DFT results

intermetallic OsAl (Pm-3m, #221), He at a vacancy trap on the Al sublattice, He coordinated by 7 Al and 7 Os, one Os displaced from its lattice site onto the Al sublattice | r²SCAN | closest He-Al contact 2.46 Å | closest He-Os contact 2.55 Å | He–vacancy distance (vacancy on the nearest ideal Os site) 0.18 Å